Al3Sc [Pm-3m], In-on-Al substitution (In_Al) / r²SCAN (remark: not checked against measurements) / formation energy relative to that of In's most stable site (extreme Al-rich limit, where a native defect costs no energy) 0.00 eV / formation energy relative to that of In's most stable site (extreme Sc-rich limit, where a native defect costs no energy) 0.00 eV / formation energy relative to that of In's most stable site (chemical potentials midway between their two extremes) 0.00 eV
CoSi [P213], In on Si's site / r²SCAN (remark: not checked against measurements) / formation energy relative to that of In's most stable site (extreme Co-rich limit, where a native defect costs no energy) 0.00 eV / formation energy relative to that of In's most stable site (extreme Si-rich limit, where a native defect costs no energy) 0.00 eV / formation energy relative to that of In's most stable site (chemical potentials midway between their two extremes) 0.00 eV